DFT results

formula; space group; theory; remark; conduction-band effective mass [m₀]
triclinic CdAgGaSe2S; P1, triclinic; r2SCAN+SOC; -; 0.10
LiScTe2; P3m1; TM; -; 0.71
tetragonal Rb2LiOCl; P4/mmm, tetragonal; GGA-PBEsol; -; 0.40
tetragonal Al2CO; P-4m2, tetragonal; mBEEF; -; 0.29
monoclinic ordered Cs1.5Rb0.5PdTe2; C2, monoclinic; r²SCAN; doubtful; 0.61
orthorhombic ordered CdS0.25Se0.5Te0.25; Pmm2, orthorhombic; DFT-LDA; -; 0.04
cubic VIrPb; F-43m, cubic; GGA-PBEsol; -; 0.39
MgSnP2O8; C2/m; GGA-PBEsol; -; 0.55
rhombohedral ordered Sr2Ge0.5Sn0.5; R-3m, rhombohedral; r²SCAN; -; 0.55
trigonal ZrW2O8; P-3m1, trigonal; rVV10; doubtful: it relaxed to a cell whose proportions differ from the given one's by over 8%; 0.82
orthorhombic CsMgAgS2; Cmme, orthorhombic; AM05; -; 0.43
rhombohedral KHBr2; R-3m, rhombohedral; DFT-LDA; -; 0.42
trigonal RbPtO6Cl; P312, trigonal; r2SCAN+D3(BJ)-ATM; doubtful; 1.61
BaSr2I6; R-3m; rVV10; -; 0.84
cubic NbCoSi; F-43m, cubic; GGA-PBEsol; -; 0.21
Mg4Te3S; Cm; GGA-PBEsol; -; 0.23